Computed values

With r²SCAN ΔSCF on r²SCAN+rVV10 geometries, we obtain for a surface Al atom (bonded to 5 O; 0.6 Å below the adsorbate-free surface's top heavy atom) beside reacted ZnEt2 (split into C2H5Zn (on O) and C2H5 (on Al)) on bare alpha-Al₂O₃ (0001) (surface coverage 0.73 nm⁻²) (remark: its lab check passed, but had no case like this; other products may be lower) an aluminum 2p3/2 core-electron binding energy shift (ΔCEBE) from the same level in the substrate of -0.12 eV, an Al 2p3/2 BE shift from the substrate line (initial-state part only) of -0.31 eV and a final-state term of ΔE_B(Al 2p3/2) relative to the substrate peak of 0.19 eV.